VO in #63 by r2SCAN -> compression modulus 192 GPa
RbK2Au3P2 in R-3m by r²SCAN+rVV10 -> compression modulus 30 GPa